Computed values

Calculations on Fe7Hf4Ge6 (space group Im-3m, No. 229) with r²SCAN yield a magnetic moment per atom of 0.00 μ_B/atom.
With r²SCAN, we obtain for FeMn2B2 (space group Cmmm, No. 65) a magnetic moment per atom of 1.34 μ_B/atom.
Calculations on V4Mn3Ni (space group Pmmm) with r²SCAN yield a magnetic moment per atom of 0.15 μ_B/atom.
Calculations on Ce3AmV4O16 (space group P-4m2) with r2SCAN+U yield a magnetic moment per atom of 0.38 μ_B/atom.
Calculations on AmCs2Cl6 (space group I4/mmm, No. 139) with r2SCAN+rVV10 yield a magnetic moment per atom of 0.56 μ_B/atom.
With r²SCAN, we obtain for CuPt2Pd8 (space group C2/m, No. 12) a magnetic moment per atom of 0.22 μ_B/atom.
With r²SCAN, we obtain for CoMn5 (space group Cmmm, No. 65) a magnetic moment per atom of 0.00 μ_B/atom.
Calculations on CrMoB2 (space group I41md, No. 109) with r²SCAN yield a magnetic moment per atom of 0.00 μ_B/atom.
With r2SCAN+U, we obtain for V2FeO6 (space group C2/c, No. 15) a magnetic moment per atom of 0.00 μ_B/atom.
With r²SCAN, we obtain for CoFe (space group Imma, No. 74) a magnetic moment per atom of 2.35 μ_B/atom. Experimentally, CoFe (Pm-3m) has a saturation moment per atom of 2.5 μB (0 K).
Calculations on Na4Y3NpSe8 (space group R-3m) with r2SCAN+rVV10 yield a magnetic moment per atom of 0.00 μ_B/atom.
Calculations on La2RhIr3Sb4 (space group P-4m2) with r²SCAN yield a magnetic moment per atom of 0.00 μ_B/atom.
With r2SCAN+U, we obtain for ZnCrRhO4 (space group Imma) a magnetic moment per atom of 0.00 μ_B/atom.
With r2SCAN+U+rVV10, we obtain for C3H9Cl3MnN2O2 (space group Pca21) a magnetic moment per atom of 0.00 μ_B/atom.
Calculations on TiZn12 (space group I4/mmm) with r²SCAN yield a magnetic moment per atom of 0.00 μ_B/atom.
With r²SCAN, we obtain for CoTi3Te (space group P21/m, No. 11) a magnetic moment per atom of 0.11 μ_B/atom.
With r2SCAN+U, we obtain for Li3Cu4CrO8 (space group C2/m) a magnetic moment per atom of 0.19 μ_B/atom.
Calculations on AmI4 (space group P-1, No. 2) with r2SCAN+rVV10 yield a magnetic moment per atom of 1.20 μ_B/atom.
Calculations on C12H12MnN10O2 (space group P21/c, No. 14) with r2SCAN+rVV10 yield a magnetic moment per atom of 0.00 μ_B/atom.
With r²SCAN, we obtain for Ba5Pt2O11 (space group C2/c, No. 15) a magnetic moment per atom of 0.00 μ_B/atom.
Calculations on Ce2CaSe2F4 (space group I4/mmm, No. 139) with r²SCAN yield a magnetic moment per atom of 0.00 μ_B/atom.
With r²SCAN, we obtain for FePt2Cu3 (space group Fddd) a magnetic moment per atom of 0.58 μ_B/atom.
Calculations on EuCs4Cl6 (space group R-3c, No. 167) with r2SCAN+rVV10 yield a magnetic moment per atom of 0.64 μ_B/atom.
With r²SCAN, we obtain for GaIrCoNb (space group F-43m, No. 216) a magnetic moment per atom of 0.50 μ_B/atom.